Computed values

| Compound | System | Functional | Remark | Initial-state Ga 1s core-level shift (CLS) from the mean binding energy of all Ga sites, averaged over the 20 with 4 O nearest neighbours [eV] | Initial-state Ga 1s core-level shift (CLS) from the mean binding energy of all Ga sites, averaged over the 4 with 5 O nearest neighbours [eV] |
|---|---|---|---|---|---|
| amorphous InGaZnO4 of low density (5.24 g/cm³) | 24 Ga atoms, defect-free, quenched sample 1 | DFT (r2SCAN) | not checked against measurements; a learned potential made the glass | -0.02 | 0.12 |